Calculated properties

In the lab, AuZn (Pm-3m) shows a formation enthalpy of -0.239 eV/atom (298 K). When AuZn in Pnma is calculated with PBEsol, the formation enthalpy is -0.17 eV/atom.
When CsLi2As in Pmmn is calculated with PBEsol, the formation enthalpy is -0.59 eV/atom.
When InAl5As3Sb3 in P3m1 is calculated with PBEsol, the formation enthalpy is -0.21 eV/atom.
When Mg2Hg4TeSSe4 in C2/m is calculated with HSE06, the formation enthalpy is -0.46 eV/atom.
We ran PET-OMAD-S (machine-learned potential) on Ba2N2Cl in C2/c and found that its formation enthalpy is -1.31 eV/atom.
We ran PBEsol on PbB2S4 in I422 and found that its formation enthalpy is -0.50 eV/atom.
We ran LAK on Hf2AuCu in P4/mmm (remark: doubtful: it includes the strain energy of another functional's geometry) and found that its formation enthalpy is -0.18 eV/atom.
We ran vdW-DF2 on BaZnIn3 in I4mm and found that its formation enthalpy is -0.39 eV/atom.